Within r²SCAN, the (100) surface of HfAu4In (C2/m) (ending in 2 Au over HfIn) is found to have a work function of 4.76 eV.
Within HSE, phosphorus replacing silicon (P_Si) in hafnon (HfSiO4) (remark: some electrons of P_Si(-3) may be the host's own) is found to have a metastable (-2/-3) defect level above the top of the valence band of 5.81 eV and a metastable (-2/-3) defect level below the bottom of the conduction band of 1.43 eV.